r2SCAN predicts that cleavage through a sheet of Mg on Mo sites in the (100) plane of molybdenum (Im-3m) (magnesium sheet concentration 2.52/nm², equivalent to 1 in every 4 primitive planar cells, neutral supercell, split at an interlayer distance of 1.58 Å) (remark: this method missed its lab check; r2SCAN probably overstates the clean faces' magnetism) has a change in relaxed work of separation per Mg atom (bulk-to-surface segregation energy, negative if embrittling) of -2.29 eV and a relative change in relaxed W_sep vs. the pure crystal of -13.6 %.